Computed values

crystal & space group & method & result \\
\hline
Al₃NPAs & Imm2 & PET-OMAD-S (machine-learned potential) & GH 46.86 GPa; Young's modulus E in the Hill approximation 121.6 GPa; Hill-averaged Poisson ratio 0.297; Vickers hardness predicted by an empirical model 7.076 GPa; longitudinal sound velocity vl (polycrystalline) 7.066 km/s; vt (polycrystal) 3.796 km/s \\
K4SiGeAs4 & I222 & MACE-MPA-0+D3(BJ) (machine-learned potential) & GH 7.53 GPa; Young's modulus E in the Hill approximation 20.89 GPa; highest Γ-point phonon frequency of the simulation cell 362.4 cm⁻¹; mixing energy relative to K₂SiAs₂ and K₂GeAs₂ in the Ibam structure 1.294 meV atom⁻¹; Hill-averaged Poisson ratio 0.387; longitudinal sound velocity vl (polycrystalline) 3.599 km/s \\
InGa3P2Sb2 & C2 & MACE-MPA-0 (machine-learned potential) & GH 30.26 GPa; Young's modulus E in the Hill approximation 77.24 GPa; Hill-averaged Poisson ratio 0.276; Vickers hardness predicted by an empirical model 4.569 GPa; longitudinal sound velocity vl (polycrystalline) 4.427 km/s; vt (polycrystal) 2.461 km/s \\
Cu₃YAl₂O₆ & C2/m & DFT-PBEsol & GH 61.72 GPa; Young's modulus E in the Hill approximation 163.7 GPa; highest Γ-point phonon frequency of the simulation cell 733.5 cm⁻¹; Hill-averaged Poisson ratio 0.326; longitudinal sound velocity vl (polycrystalline) 6.782 km/s; vt (polycrystal) 3.449 km/s \\
NaCaLaH₆ & P3 & PET-MAD-S 1.6 (machine-learned potential) & GH 32.22 GPa; Young's modulus E in the Hill approximation 75.25 GPa; elastic stiffness coefficient c11 67.10 GPa; elastic stiffness coefficient c12 18.12 GPa; elastic stiffness coefficient c13 15.52 GPa; elastic stiffness coefficient c33 115.4 GPa \\
Mo₂PtRh & I4/mmm & MACE-MPA-0 (machine-learned potential) & GH 151.3 GPa; Young's modulus E in the Hill approximation 385.3 GPa; elastic stiffness coefficient c11 424.3 GPa; elastic stiffness coefficient c12 251.6 GPa; elastic stiffness coefficient c13 180.1 GPa; elastic stiffness coefficient c33 477.6 GPa \\
Co₂CuAl & I4/mmm & EAM (force field) & GH 34.16 GPa; Young's modulus E in the Hill approximation 91.31 GPa; elastic stiffness coefficient c11 114.3 GPa; elastic stiffness coefficient c12 85.97 GPa; elastic stiffness coefficient c13 80.81 GPa; elastic stiffness coefficient c33 115.0 GPa \\
Ta₂Pt & I4/mcm & EAM (force field) & GH 59.57 GPa; Young's modulus E in the Hill approximation 162.2 GPa; elastic stiffness coefficient c11 270.6 GPa; elastic stiffness coefficient c12 195.5 GPa; elastic stiffness coefficient c13 146.7 GPa; elastic stiffness coefficient c33 248.3 GPa \\